Crystal  Symmetry  Theory  Remark  Result
SrCl2·6H2O  P321, #150  r²SCAN+rVV10  -  zz component of the Sr electric-field-gradient tensor in its principal axis system 0.47 ×10²¹ V/m²; asymmetry parameter of the electric field gradient at Sr 0.00; Sr quadrupolar coupling magnitude 3.46 MHz; highest nuclear quadrupole resonance frequency of strontium 0.576 MHz; zz component of the Cl electric-field-gradient tensor in its principal axis system -2.38 ×10²¹ V/m²; asymmetry parameter of the electric field gradient at Cl 0.00
CdZnTe2  R3m  r²SCAN+rVV10  -  E(VB) − E(VB−1) 0.00 eV
OsC6N4H8Cl4  P-1  r²SCAN+rVV10  -  energy separation to the next valence band of the same spin 0.39 eV
Cs3Sc3NpS8  R-3m  r²SCAN+rVV10  -  Cs 5p orbital occupancy per atom 6.0; centre of gravity of the occupied Cs 5p states with respect to the top of the valence band -8.67 eV; Sc 3d orbital occupancy per atom 1.6; Np 6d orbital occupancy per atom 2.4; Np 5f orbital occupancy per atom 3.9; centre of gravity of the occupied Np 5f states with respect to the top of the valence band -0.80 eV
Ca2Ag3ZnSn4  P-4m2, #115  DFT (r2SCAN)  -  imaginary part of the interband dielectric function at 3 eV 17; imaginary part of the interband dielectric function at 5 eV 5.0
Fe2Rh6B  Fm-3m, #225  DFT (r2SCAN)  metallic, and in good metals electrons carry most of the heat  Pugh's ratio B/G 2.34; longitudinal sound velocity 5.98 km/s; transverse wave speed c_T 3.12 km/s; v_m 3.49 km/s; Debye temperature 441 K; minimum lattice contribution to the thermal conductivity 1.2 W m-1 K-1
Y3Ir2Ge4  C2/m, #12  DFT (r2SCAN)  -  ħω_p 2.72 eV; v_F,rms 4.78 ×10⁵ m/s; ρ_0λ product 32.7 ×10⁻¹⁶ Ω m²; lowest plasma frequency ω_p 2.04 eV; maximum plasma frequency 3.18 eV; ρλ product along the best axis 24.2 ×10⁻¹⁶ Ω m²
PbZrO3  R-3  r²SCAN+rVV10  -  hole effective mass m_h* in the (001) plane 0.78 mₑ; hole effective mass along c 2.1 mₑ
ScAlGe2  P4/mmm, #123  DFT (r2SCAN)  -  CIE 1976 lightness 86; CIELAB a* 1; CIELAB b* 3; CIELAB chroma C* 3
NiCuAs6  C2/m, #12  DFT (r2SCAN)  -  DOS at E_F 0.48 per eV per atom
ordered Cs0.5Rb0.5Br  P4/mmm, #123  r²SCAN+rVV10 shifted to the HSE06 gap  -  static index of refraction (electronic only) 1.73; electronic contribution to the dielectric constant 2.99; 589 nm refractive index 1.76; Δn(λ → ∞) 0.002; birefringence Δn at 589 nm 0.002; ν_d 38
ScAl8  I4/mmm  DFT (r2SCAN)  -  average Bader charge of Sc 1.27 e; average Bader charge of Al -0.16 e
MgVFe4  F-43m, #216  DFT (r2SCAN)  -  net spin moment 1.16 μB/atom
Nb2Ru3Ir3  Pmmm, #47  DFT (r2SCAN)  -  imaginary part of the interband dielectric function at 0.5 eV 62; imaginary part of the interband dielectric function at 0.75 eV 46; imaginary part of the interband dielectric function at 1 eV 39; imaginary part of the interband dielectric function at 1.25 eV 35; imaginary part of the interband dielectric function at 1.5 eV 26; imaginary part of the interband dielectric function at 2 eV 35
Hf2CuSi  P21/m, #11  DFT (r2SCAN)  -  CIE 1976 lightness 73; CIELAB a* 0.00; CIELAB b* 11; CIELAB chroma C* 11
Sc5HfAl2  Pbam  DFT (r2SCAN)  -  avg. Bader vol. (Sc) 15.0 Å^3; avg. Bader vol. (Hf) 30.8 Å^3; avg. Bader vol. (Al) 33.1 Å^3